Calculated properties

Within r2SCAN+rVV10, Sm3AsS3 [R3c] is found to have an elastic shear modulus of 49 GPa and a Young's modulus E of 122 GPa.
Within r2SCAN, cubic Ni₆PtSb [Fm3̄m, #225] is found to have a volume of 12.3 Å³/atom.
cubic Ni₄Ga₃Ge [Im3̄m, #229] was studied in r2SCAN, where its elastic shear modulus equals 43 GPa and its Young's modulus E equals 119 GPa.
Within HSE06, monoclinic BaHgCd₂GeS₆ [Cc, #9] is found to have a theoretical VBM–CBM gap of 2.73 eV.
Within r2SCAN, hexagonal Y₄MgI [P6̄m2, #187] is found to have a bulk elastic modulus of 41 GPa.
Within r2SCAN, hexagonal Ta₃SiC₂ [P6₃/mmc, #194] is found to have an elastic shear modulus of 104 GPa and a Young's modulus E of 276 GPa.
Within r2SCAN, monoclinic Sn₇Nb₄O₂₄ [P2/m, #10] is found to have a volume of 12.3 Å³/atom.
Within r2SCANh, trigonal RuGe₂₀Te₂ [P3̄m1, #164] is found to have an enthalpy of formation of -0.03 eV atom⁻¹.
tetragonal Zr₄TiGe₃ [I4/mcm, #140] was studied in r2SCAN, where its elastic shear modulus equals 71 GPa and its Young's modulus E equals 180 GPa.
Within PBEsol, with faces that a learned potential relaxed and DFT didn't, NaCa2NTe [P4/mmm] (face: (0 0 1)) is found to have an E_form of a 5 nm particle from MLFF-relaxed slabs not re-relaxed in DFT of -0.875 eV atom⁻¹.
tetragonal SrZnO₂ [P4/mmm, #123] was studied in r2SCAN, where its elastic shear modulus equals 60 GPa and its Young's modulus E equals 153 GPa.
trigonal Y₂Ni(011̄1) surface [P3m1, #156] was studied in r2SCAN, where its γ_surf equals 1.06 J m-2.
Within r2SCAN, tetragonal Zr₂MnGe₂(310) surface [P4/mbm, #127] is found to have a work function of 3.94 eV.
monoclinic MgBeAl₂Si₂N₆ [P2₁, #4] was studied in r2SCAN, where its volume equals 9.8 Å³/atom.
Within r2SCAN+U, orthorhombic Fe₂O(PO₄) [Pnma, #62] is found to have an elastic shear modulus of 52 GPa and a Young's modulus E of 138 GPa.
The (111) surface of NbCoSi [F-43m] (no spin) was studied in r2SCAN (remark: may be polar), where its γ_surf equals 2.58 J m-2.